Simulation summary

Compound; Case; Method; Remark; Result
Pt(CH₃)₂(CO)₂* -> Pt(CH₂)(CH₃)(CO)₂* + H* on PtSi(011) with Si termination, in the b < a < c setting; -; harmonic transition-state theory on rev-vdW-DF2; "this method missed its lab check on barriers; the barrier may be too low, as DFT didn't follow the whole path; it probably has a faster way to split"; "log10 k_fwd (s⁻¹) at 200 °C 6.0; log10 k_fwd (s⁻¹) at 300 °C 7.0; log10 k_fwd (s⁻¹) at 400 °C 7.8; log10(k_rev/s⁻¹) at 300 °C, per site at unit coverages -0.7; log10 of the fraction of gas-phase collisions with the surface that lead to reaction at 300 °C -0.1"
reaction MoOCl₃* + Al* → MoOCl₂* + AlCl* on the Mo(110) surface; -; harmonic transition-state theory on RPBE//rev-vdW-DF2; "the saddle is mainly another motion than the bond's breaking; further bonds break past the saddle"; "base-10 logarithm of the per-site forward rate constant in s⁻¹ at 200 °C and unit coverages 7.8; base-10 logarithm of the per-site forward rate constant in s⁻¹ at 300 °C and unit coverages 8.7; base-10 logarithm of the per-site forward rate constant in s⁻¹ at 400 °C and unit coverages 9.4; log10(k_rev/s⁻¹) at 300 °C, per site at unit coverages 2.2"
reaction Ni(Cp)* → Ni* + (Cp)* on Al/Ni-terminated NiAl(110); -; harmonic transition-state theory on optB88-vdW//rev-vdW-DF2; the same calculation in rev-vdW-DF2 missed its lab check on barriers; "log10 k_fwd (s⁻¹) at 200 °C -5.3; log10 k_fwd (s⁻¹) at 300 °C -2.2; log10 k_fwd (s⁻¹) at 400 °C 0.0; log10(k_rev/s⁻¹) at 300 °C, per site at unit coverages 10.8"
reaction Ti(N(CH3)2)2Cl2* → Ti(CH3NCH2)(N(CH3)2)Cl2* + H* on N/Ti-terminated TiN(100); -; harmonic transition-state theory on rev-vdW-DF2; "this method missed its lab check on barriers; the barrier may be too low, as DFT didn't follow the whole path"; "log10 k_fwd (s⁻¹) at 200 °C -2.7; log10 k_fwd (s⁻¹) at 300 °C 0.2; log10 k_fwd (s⁻¹) at 400 °C 2.3; log10(k_rev/s⁻¹) at 300 °C, per site at unit coverages 7.4; log10 of the fraction of gas-phase collisions with the surface that lead to reaction at 300 °C 0.0"
splitting of surface-bound SiH₃N(C(CH₃)(NCH(CH₃)₂))(CH(CH₃)₂) into surface-bound SiH₃ and N,N'-diisopropylacetamidinate fragments on the Si-terminated (111) face of NiSi₂; iPr-amd: N,N'-diisopropylacetamidinate; harmonic transition-state theory on rev-vdW-DF2; this method missed its lab check on barriers; "log10 k_fwd (s⁻¹) at 200 °C 7.5; log10 k_fwd (s⁻¹) at 300 °C 8.1; log10 k_fwd (s⁻¹) at 400 °C 8.5; log10(k_rev/s⁻¹) at 300 °C, per site at unit coverages -1.3; log10 of the fraction of gas-phase collisions with the surface that lead to reaction at 300 °C -4.9"
the reaction Mo(OH)* + H* → Mo* + H2O* on Mo/N-terminated β-Mo2N(001); -; harmonic transition-state theory on rev-vdW-DF2; "this method missed its lab check on barriers; the saddle is only one stage's, and another may be higher; a much lower path may exist; DFT didn't follow the whole path"; "base-10 logarithm of the per-site forward rate constant in s⁻¹ at 200 °C and unit coverages -10.0; base-10 logarithm of the per-site forward rate constant in s⁻¹ at 300 °C and unit coverages -6.2; base-10 logarithm of the per-site forward rate constant in s⁻¹ at 400 °C and unit coverages -3.6; log10(k_rev/s⁻¹) at 300 °C, per site at unit coverages 7.4"
Al(CH₃)₂* + IrCl(CO)₃* → Al(CH₃)₂Cl* + Ir(CO)₃* on IrAl(110) (Al/Ir termination); -; harmonic transition-state theory on RPBE//rev-vdW-DF2; -; "base-10 logarithm of the per-site forward rate constant in s⁻¹ at 200 °C and unit coverages 10.6; base-10 logarithm of the per-site forward rate constant in s⁻¹ at 300 °C and unit coverages 11.1; base-10 logarithm of the per-site forward rate constant in s⁻¹ at 400 °C and unit coverages 11.4; log10(k_rev/s⁻¹) at 300 °C, per site at unit coverages 1.5"
bimolecular surface step from Al(CH₃CH(CH₂)CH₃)3* + TiF₄* to Al(CH₃CH(CH₂)CH₃)3F* + TiF₃* on Al₃Ti(110) terminated by Al atoms; -; harmonic transition-state theory on rev-vdW-DF2; "this method missed its lab check on barriers; the saddle is only one stage's, and another may be higher; DFT didn't follow the whole path"; "base-10 logarithm of the per-site forward rate constant in s⁻¹ at 200 °C and unit coverages -1.2; base-10 logarithm of the per-site forward rate constant in s⁻¹ at 300 °C and unit coverages 1.4; base-10 logarithm of the per-site forward rate constant in s⁻¹ at 400 °C and unit coverages 3.2; log10(k_rev/s⁻¹) at 300 °C, per site at unit coverages 3.1"
SiH* → H* + Si* on Ni-terminated δ-Ni₂Si(100) (b < a < c setting); -; harmonic transition-state theory on optB88-vdW//rev-vdW-DF2; the same calculation in rev-vdW-DF2 missed its lab check on barriers; "log10 k_fwd (s⁻¹) at 200 °C 10.7; log10 k_fwd (s⁻¹) at 300 °C 11.1; log10 k_fwd (s⁻¹) at 400 °C 11.5"
*CH₂C → *CHC + *H over Ni(111); -; harmonic transition-state theory on r2SCAN+rVV10//rev-vdW-DF2; the same calculation in rev-vdW-DF2 missed its lab check on barriers; "log10 k_fwd (s⁻¹) at 200 °C 6.3; log10 k_fwd (s⁻¹) at 300 °C 7.5; log10 k_fwd (s⁻¹) at 400 °C 8.3; log10(k_rev/s⁻¹) at 300 °C, per site at unit coverages 5.6"
surface step SiI₂OH(ads) → SiI₂(ads) + OH(ads) on CsCl-structured RuSi(110) with mixed Ru/Si termination; -; harmonic transition-state theory on rev-vdW-DF2; this method missed its lab check on barriers; "log10 k_fwd (s⁻¹) at 200 °C -0.7; log10 k_fwd (s⁻¹) at 300 °C 1.6; log10 k_fwd (s⁻¹) at 400 °C 3.2; log10(k_rev/s⁻¹) at 300 °C, per site at unit coverages 11.3"
*OSiO → *SiO + *O over Ru(0001); -; harmonic transition-state theory on optB88-vdW//rev-vdW-DF2; the same calculation in rev-vdW-DF2 missed its lab check on barriers; "log10 k_fwd (s⁻¹) at 200 °C 5.9; log10 k_fwd (s⁻¹) at 300 °C 7.2; log10 k_fwd (s⁻¹) at 400 °C 8.2; log10(k_rev/s⁻¹) at 300 °C, per site at unit coverages 5.9"
decomposition of adsorbed Rh(hfac)(CO)₂ to adsorbed Rh(CO)₂ and adsorbed hexafluoroacetylacetonate on Rh(211); hfac: hexafluoroacetylacetonate; harmonic transition-state theory on r2SCAN+rVV10//rev-vdW-DF2; "the same calculation in rev-vdW-DF2 missed its lab check on barriers; DFT didn't follow the whole path; the slab's lower magnetic state isn't used"; "log10 k_fwd (s⁻¹) at 200 °C 7.1; log10 k_fwd (s⁻¹) at 300 °C 8.1; log10 k_fwd (s⁻¹) at 400 °C 8.8; log10(k_rev/s⁻¹) at 300 °C, per site at unit coverages 3.8; log10 of the fraction of gas-phase collisions with the surface that lead to reaction at 300 °C 0.0"
reaction CH* → C* + H* on Si-terminated TiSi(210) (axes b < c < a); -; harmonic transition-state theory on rev-vdW-DF2; this method missed its lab check on barriers; "log10 k_fwd (s⁻¹) at 200 °C -1.3; log10 k_fwd (s⁻¹) at 300 °C 1.2; log10 k_fwd (s⁻¹) at 400 °C 3.0"
CO₂_ad → CO_ad + O_ad on Al-terminated γ-TiAl (110); -; harmonic transition-state theory on rev-vdW-DF2; this method missed its lab check on barriers; "log10 k_fwd (s⁻¹) at 200 °C 13.0; log10 k_fwd (s⁻¹) at 300 °C 13.0; log10 k_fwd (s⁻¹) at 400 °C 13.1; log10(k_rev/s⁻¹) at 300 °C, per site at unit coverages -2.5; log10 of the fraction of gas-phase collisions with the surface that lead to reaction at 300 °C 0.0"
*WO₃ → *WO₂ + *O over W(110); -; harmonic transition-state theory on r2SCAN+rVV10//rev-vdW-DF2; the same calculation in rev-vdW-DF2 missed its lab check on barriers; "log10 k_fwd (s⁻¹) at 200 °C 8.1; log10 k_fwd (s⁻¹) at 300 °C 8.8; log10 k_fwd (s⁻¹) at 400 °C 9.3; log10(k_rev/s⁻¹) at 300 °C, per site at unit coverages -0.7; log10 of the fraction of gas-phase collisions with the surface that lead to reaction at 300 °C 0.0"
reaction CH₂CO* + O* → CHCO* + OH* on the Co(0001) surface; -; harmonic transition-state theory on RPBE//rev-vdW-DF2; -; "base-10 logarithm of the per-site forward rate constant in s⁻¹ at 200 °C and unit coverages 3.7; base-10 logarithm of the per-site forward rate constant in s⁻¹ at 300 °C and unit coverages 5.3; base-10 logarithm of the per-site forward rate constant in s⁻¹ at 400 °C and unit coverages 6.6; log10(k_rev/s⁻¹) at 300 °C, per site at unit coverages 3.0"
Al(C₂H₅)₃Cl* + RuCl₃* -> Al(C₂H₅)₂Cl* + Ru(C₂H₅)Cl₃* on Al-terminated RuAl (100); -; harmonic transition-state theory on optB88-vdW//rev-vdW-DF2; "the same calculation in rev-vdW-DF2 missed its lab check on barriers; a pose with a barely broken bond is lower; a bond is so stretched that an adsorbate may be little more than its pieces; close to its periodic image, so may depend on the cell's size; the barrier may be far too high, as the path may not begin at the reactant's lowest pose; only an estimate, as no saddle converged"; "base-10 logarithm of the per-site forward rate constant in s⁻¹ at 200 °C and unit coverages -1.5; base-10 logarithm of the per-site forward rate constant in s⁻¹ at 300 °C and unit coverages 0.5; base-10 logarithm of the per-site forward rate constant in s⁻¹ at 400 °C and unit coverages 1.9"
CH₄* dissociation to CH₃* + H* on I/Ir(111) with 5.8 I atoms/nm²; lateral cell area: 1.03 nm²; harmonic transition-state theory on r2SCAN+rVV10//rev-vdW-DF2; the same calculation in rev-vdW-DF2 missed its lab check on clean surfaces' barriers; "log10 k_fwd (s⁻¹) at 200 °C 3.2; log10 k_fwd (s⁻¹) at 300 °C 4.5; log10 k_fwd (s⁻¹) at 400 °C 5.4; log10(k_rev/s⁻¹) at 300 °C, per site at unit coverages 5.8; log10 of the unblocked reaction probability per gas-surface encounter at 300 °C (no blocking by the layer) -6.4"
reaction H2* → 2 H* on Si-terminated C54-TiSi2(111); -; harmonic transition-state theory on RPBE//rev-vdW-DF2; DFT didn't follow the whole path; "log10 k_fwd (s⁻¹) at 200 °C 5.9; log10 k_fwd (s⁻¹) at 300 °C 6.4; log10 k_fwd (s⁻¹) at 400 °C 6.8; log10(k_rev/s⁻¹) at 300 °C, per site at unit coverages 7.8; log10 of the fraction of gas-phase collisions with the surface that lead to reaction at 300 °C -5.4"
reaction MoI4* + SiCl3* → MoI3* + SiCl3I* on Si-terminated hexagonal MoSi2(10-11); -; harmonic transition-state theory on RPBE//rev-vdW-DF2; "the surface itself rearranges; close to its periodic image, so may depend on the cell's size; only an estimate, as no saddle converged; further bonds break past the saddle"; "base-10 logarithm of the per-site forward rate constant in s⁻¹ at 200 °C and unit coverages 3.6; base-10 logarithm of the per-site forward rate constant in s⁻¹ at 300 °C and unit coverages 5.2; base-10 logarithm of the per-site forward rate constant in s⁻¹ at 400 °C and unit coverages 6.3; log10(k_rev/s⁻¹) at 300 °C, per site at unit coverages 5.0"
the reaction RhCp(CO)* → Rh(Cp)* + CO* on Si-terminated MnP-type RhSi(011) (axes b < a < c); -; harmonic transition-state theory on optB88-vdW//rev-vdW-DF2; the same calculation in rev-vdW-DF2 missed its lab check on barriers; "log10 k_fwd (s⁻¹) at 200 °C 12.4; log10 k_fwd (s⁻¹) at 300 °C 12.4; log10 k_fwd (s⁻¹) at 400 °C 12.5; log10(k_rev/s⁻¹) at 300 °C, per site at unit coverages 11.4"
reaction (Cp)* → cyclo[CCHCHCHCH]* + H* on Ni/Si-terminated NiSi(111) precovered with 13.0 Si per nm²; lateral cell area: 1.16 nm²; harmonic transition-state theory on rev-vdW-DF2; this method missed its lab check on clean surfaces' barriers; "log10 k_fwd (s⁻¹) at 200 °C 2.0; log10 k_fwd (s⁻¹) at 300 °C 4.3; log10 k_fwd (s⁻¹) at 400 °C 6.0; log10(k_rev/s⁻¹) at 300 °C, per site at unit coverages 1.4"
reaction AlH3(N(CH3)3)* → AlH2(N(CH3)3)* + H* on Al-terminated θ-CuAl2(001) precovered with 8.2 Cl per nm²; lateral cell area: 1.46 nm²; harmonic transition-state theory on rev-vdW-DF2; "this method missed its lab check on clean surfaces' barriers; the surface itself rearranges; the saddle has no imaginary mode on a rigid slab; the layer rearranges into a higher form than its reference, and a lower one may exist; may be too fast, as any rise to the separated fragments isn't counted"; "log10 k_fwd (s⁻¹) at 200 °C 7.0; log10 k_fwd (s⁻¹) at 300 °C 8.1; log10 k_fwd (s⁻¹) at 400 °C 8.8"